Computed values

| formula | symmetry | case | functional | remark | isotropic ¹⁷⁷Hf hyperfine coupling a [MHz] | axial ¹⁷⁷Hf hyperfine coupling b (A∥ = a + 2b) [MHz] |
|---|---|---|---|---|---|---|
| baddeleyite-type hafnia | - | Nb–O complex (Nb_Hf–O_i), charge -2, spin 1/2, about C1 symmetry, nucleus: Hf with 7 O at 2.04 to 2.24 Å, 4.14 Å from the atom with the most spin | DFT-HSE06 | hardly checked against measurements for such a metal; the isotropic part lacks core polarization | 3.95 | 0.36 |
| HfZrO4 | Pc | Ta on Hf's site next to interstitial H, polar orthorhombic phase, Hf and Zr in alternate (001) planes, charge +1, spin 1/2, about C1 symmetry, nucleus: Hf with 7 O at 2.08 to 2.21 Å and 1 H at 2.44 Å, 3.85 Å from the atom with the most spin | PBEsol on HSE06 geometries | hardly checked against measurements for such a metal; this charge is never the stable one; the isotropic part lacks core polarization | 2.75 | 0.49 |
| hafnon (hafnium orthosilicate) | - | Mn incorporated on the Hf sublattice (MnHf), charge +1, spin 2, about Cs symmetry, nucleus: Hf with 8 O at 2.06 to 2.38 Å, 3.9 Å from the atom with the most spin | DFT-HSE06 | hardly checked against measurements for such a metal; the ground state is unsure; the isotropic part lacks core polarization | -3.34 | -0.05 |